Simulation summary

At the PBEsol on HSE06 geometries level, a N_P-Vac_Ga pair in 3C-gallium phosphide (charge -1, spin 1, about C3v symmetry, nucleus: Ga with 4 P at 2.36 to 2.39 Å, 2.36 Å from the atom with the most spin, mean of 6 alike) shows a Voronoi spin population of the atom of 0.022 electrons.
At the DD-PBE0 on HSE06 geometries level, an In_Si-Se_Si pair in diamond cubic silicon (charge 0, spin 1/2, about C3v symmetry, nucleus: In with 3 Si at 2.51 Å and 1 Se at 2.74 Å, part of the defect, 4.12 Å from the atom with the most spin) (remark: probably depends on the cell's size) shows a Voronoi spin population of the atom of 0.018 electrons.